[kinetic Monte Carlo on PET-MAD (a learned potential)] oxygen adsorbed on Pt(111) after dosing 300 L O2 at 600 K: oxygen coverage θO = 0.48 ML
[kinetic Monte Carlo on the mean of r2SCAN and BEEF-vdW] O adsorbed on monolayer Ru on Pt(111) after exposure to 30 L of O2 at 200 K: oxygen coverage θO = 0.89 ML
[kinetic Monte Carlo on BEEF-vdW (Quantum ESPRESSO)] oxygen adsorbed on Co(0001) after dosing 3 L O2 at 350 K: oxygen coverage θO = 0.32 ML
[kinetic Monte Carlo on the mean of r2SCAN and BEEF-vdW] oxygen on Mo(110), after 300 L of O2 at 600 K: oxygen coverage θO = 1 ML
[kinetic Monte Carlo on PET-MAD (a learned potential)] oxygen on Au(111), after 30 L of O2 at 400 K: oxygen coverage θO = 0.001 ML
[kinetic Monte Carlo on PET-MAD (a learned potential)] oxygen on V(110), after 300 L of O2 at 600 K: oxygen coverage θO = 0.98 ML
[kinetic Monte Carlo on PET-MAD (a learned potential)] oxygen adsorbed on Ir(111) after dosing 100 L O2 at 300 K: oxygen coverage θO = 0.67 ML
[kinetic Monte Carlo on r2SCAN (VASP)] oxygen adsorbed on Rh(111) after dosing 100 L O2 at 250 K: oxygen coverage θO = 0.35 ML
[kinetic Monte Carlo on r2SCAN (VASP)] O adsorbed on monolayer Pd on Au(111) after exposure to 3 L of O2 at 350 K: oxygen coverage θO = 0.063 ML
[kinetic Monte Carlo on PET-MAD (a learned potential)] O adsorbed on monolayer Pt on Ir(111) after exposure to 1000 L of O2 at 450 K: oxygen coverage θO = 0.43 ML
[kinetic Monte Carlo on PET-MAD (a learned potential)] oxygen adsorbed on W(110) after dosing 3 L O2 at 350 K: oxygen coverage θO = 0.55 ML
[kinetic Monte Carlo on PET-MAD (a learned potential)] oxygen adsorbed on Zr(0001) after dosing 1000 L O2 at 300 K: oxygen coverage θO = 0.91 ML
[kinetic Monte Carlo on PET-MAD (a learned potential)] oxygen on a monolayer of Pd on Ru(0001), after 1 L of O2 at 450 K: oxygen coverage θO = 0.23 ML
[kinetic Monte Carlo on the mean of r2SCAN and BEEF-vdW] O adsorbed on monolayer Mo on W(110) after exposure to 1000 L of O2 at 250 K: oxygen coverage θO = 1 ML
[kinetic Monte Carlo on BEEF-vdW (VASP)] oxygen adsorbed on Re(0001) after dosing 1000 L O2 at 350 K: oxygen coverage θO = 0.77 ML